Within DFT-LDA, the (001) surface of Ag4Cu (space group Cmcm) (8.0 Å film) (remark: doubtful: the k-mesh, or the interpolation on it, may be too coarse) is found to have a density of states within about 0.2 eV of the Fermi energy of 0.285 states/eV per atom.
The (010) facet of Ag1 Bi2 F1 O3 (space group P2_1/m) (slab thickness = 3.5 Å) was studied in HSE06 hybrid DFT, where its avg. NN distance r_NN equals 2.069 Å, its film thickness (nucleus to nucleus) equals 1.916 Å and its shortest interatomic distance d_min equals 2.040 Å.
A two-dimensional crystal of S1 Se7 Sn3 Ta1 (space group Pm) (2 ML) was studied in rVV10, where its work function Φ equals 5.47 eV.
Al4InGaP4As2 (space group Cm) was studied in r2SCAN meta-GGA, where its heat of formation equals -0.61 eV atom⁻¹.